Simulation summary

solid Cu2(C10H17N2)2 (C10H17N2 has SMILES CC1(C)CC2CC(C)(C)[N-]C2=N1), 4-formula-unit primitive cell of the Pbca molecular solid
functional: r²SCAN+rVV10//rev-vdW-DF2
remark: the same calculation in rev-vdW-DF2 missed its lab check on differences between like compounds; melting and decomposition are ignored
common logarithm of the equilibrium vapor pressure in Pa at 25 °C: -10.7
common logarithm of the equilibrium vapor pressure in Pa at 200 °C: -0.5
common logarithm of the equilibrium vapor pressure in Pa at 250 °C: 1.1
common logarithm of the equilibrium vapor pressure in Pa at 300 °C: 2.5
sublimation temperature at 1 Torr vapor pressure: 559 K

Cu (copper) in Fm-3m, Ta_Cu-C_i pair, 108-site supercell, pair separation 4.10 Å, 1 common host neighbor, C coordinated by 6 Cu
functional: r²SCAN
relaxation volume change ΔV_rel on pairing: 0.2 Å3
maximum host-atom displacement: 0.17 Å
Bader charge on Ta: 1.16 e
d_min(Ta-Cu): 2.57 Å
offset Δr(Ta) from the lattice site: 0.03 Å
Bader charge on C: -0.94 e

TiSi2 in Fddd, Li on Ti's site, rich limits set by the pure elements or spontaneous vacancies, ignoring other compounds
functional: optB86b-vdW on r²SCAN geometries
remark: not checked against measurements
Li impurity formation energy in the Ti-rich limit, referenced to bulk Li: 2.63 eV
Li impurity formation energy in the Si-rich limit, referenced to bulk Li: 0.98 eV

amorphous ternary oxide containing indium and gallium in a mole ratio of 1 to 2, Ga atom (neighbours O at 1.81, 1.83 and 1.88 Å; H at 1.66 Å; nearest metal Ga at 3.04 Å; 1.66 Å from the defect) at an O vacancy holding one H (charge +1; as H on metal; the missing O was bonded to 2 In and 1 Ga; nearest metals Ga at 1.9 Å, In at 2.2 Å, In at 2.4 Å, Ga at 3.0 Å and Ga at 3.4 Å)
functional: HSE06 ΔSCF on r²SCAN geometries
remark: not checked against measurements; a learned potential made the glass; without the cell's charged background, about 0.2 eV higher per unit of positive charge
ΔBE(Ga 2p) relative to the Ga mean in the defect-free film: 0.43 eV

fluorinated α-Al2O3 (0001) surface with an F coverage of 10.2 nm⁻², ligand transfer F* + Al(CH3)3 → CH3* + AlF(CH3)2, which hands CH3 to a top Al atom (originally bonded to 2 O and 2 F), simulation cell with a 1.37 nm² cross-section parallel to the surface
functional: HSE06-D3(BJ)//r²SCAN+rVV10
remark: not checked against measurements; the starting site has a lower form
adsorption energy of the unreacted molecule (negative = exothermic): -1.49 eV
ΔEr from isolated reactants to desorbed products: -0.47 eV
reaction energy to the adsorbed products, referenced to the separated reactants, excluding desorption: -1.61 eV
E_des of the gaseous product: 1.13 eV

the gas-phase ion-pair formation e⁻ + FeCp(SiH3)(CO) → FeCp(SiH3)⁻ + CO⁺ + e⁻
functional: r²SCAN-D4//ωB97X-D3(BJ)
remark: not checked against measurements
0 K thermochemical threshold energy: 14.28 eV

clean molybdenum (110) surface, MoCl5 adsorbed on a full inhibitor layer of butyl(dimethylamino)dimethylsilane (bound by SiMe2(nBu)(NMe2) → SiC8H20N* + ½ H2; 2.0 per nm²), cell footprint 1.54 nm²
functional: rev-vdW-DF2//r²SCAN+rVV10
remark: not checked against measurements; the adsorbed precursor is ionized, so this holds only at about one per cell
molecular E_ads, negative for exothermic adsorption: -2.06 eV

amorphous mixed oxide of indium, gallium and zinc in the atomic proportions 4:2:3, In atom (with a share of the trapped electrons; neighbours O at 2.12, 2.20, 2.21, 2.23 and 2.29 Å; nearest metal In at 2.81 Å; 2.09 Å from the defect) at an O vacancy (charge 0; the missing O was bonded to 3 In; nearest metals In at 1.5 Å, In at 2.1 Å, In at 2.5 Å, Zn at 2.8 Å and Zn at 3.3 Å)
functional: r²SCAN
remark: such values missed their lab check, which had only other elements; a learned potential made the glass; the sign means little, as η is near 1
indium-115 quadrupolar coupling C_Q: -85 MHz
η (EFG): 0.87